DD-RSH-CAM gives Li at the Al position (Li_Al) in alpha-AlF3 (remark: this charge state isn't settled) a shortest Li–F separation, defect charge +2 of 1.79 Å, an off-centre displacement of the Li atom at charge +2 of 0.04 Å, a shortest Li–F separation, defect charge +1 of 1.67 Å, an off-centre displacement of the Li atom at charge +1 of 0.34 Å, a shortest Li–F separation, defect charge 0 of 1.69 Å and an off-centre displacement of the Li atom at charge 0 of 0.51 Å.